Crystal & Symmetry & System & Theory & Lattice constant a [Å] & Lattice constant c [Å] & Mean distance from the doped site to its 4 nearest neighbours [Å] & Change in volume per atom [%] \\
\hline
LiCuIn2Se4 & I-42m & Cd substituting for In, 1 in 8 & r2SCAN meta-GGA & 5.867 & 11.77 & 2.641 & 0.128 \\